compound  symmetry  system  method  ionization energy [eV]  experiment
rocksalt silver(I) chloride (110)  -  9.6 Å film  GGA-PBEsol  5.5  AgCl (Fm-3m): ionisation energy = 6 eV (photoemission threshold)
hexagonal TiSiC2 (10-10)  P6_3mc, #186  8.4 Å film  GGA-PBE  4.9  -
LuN  -  (001) film, about 10 Å thick, with Sc for the outermost Lu  PW91  4.0  -
trigonal ordered Ge0.25Si0.75 (11-20)  P3m1, #156  7.8 Å film, hydrogen-capped  GGA-PBEsol  4.8  -